At the PBE level, a nanosheet of Sr2FeO2I2 shows a net magnetic moment μ of 0.5 μ_B/atom.